Calculated properties

| Compound | Symmetry | Case | Method | d<sub>NN</sub>(Ni–Al) at q = +1 [Å] | d<sub>NN</sub>(Ni–As) at q = 0 [Å] |
|---|---|---|---|---|---|
| Al4Sb3As | P-43m | interstitial Ni, an ordered alloy | hybrid DFT (HSE06) | 2.73 | 2.44 |